First-principles data

According to r2SCAN+rVV10, a (01-1)-oriented ordered Cs₂Te₁.₅S₁.₅ surface in #1 has a surface energy of 0.26 J/m2. According to r2SCANh, La2GaN3 in Pnma (no spin) has a calculated Eg of 1.44 eV. At the r2SCAN+rVV10 level, the (001) surface of ScTe in P4/nmm shows a surface energy of 0.30 J/m2. At the the Boltzmann equation for a metal (r2SCAN, scaled by Ziman's formula, with PBEsol's spin-orbit correction) level, Sc₃BiSb₂ in #194 shows a phonon contribution to the resistivity at 77 K from Ziman's formula with the r2SCAN functional and any spin-orbit coupling (SOC) correction of 4.15 μΩ·cm. According to r2SCAN meta-GGA, Zr₂OsPtSb₂ in #11 has a theoretical density of 11.48 g cm⁻³, an energy relative to the most stable decomposition products of 308 meV/atom, a cohesion energy of 5.67 eV per atom and a D(EF) of 0.15 per eV per atom. At the r2SCAN meta-GGA level, Fe₄Al₃ in #139 shows a r²SCAN fraction of the positive part of CTE(300 K) compensated by modes with γi < 0 of 0.00 % and an αV/3 at 300 K (r2SCAN, full QHA) of 11.8 10⁻⁶/K. At the r2SCAN meta-GGA level, a (100)-oriented InTe-II surface shows a surface energy of 0.23 J/m2. According to r2SCAN, from the Fermi surface, CsBa₃Ca₄ in #123 has a ⟨ωp⟩ of 1.61 eV.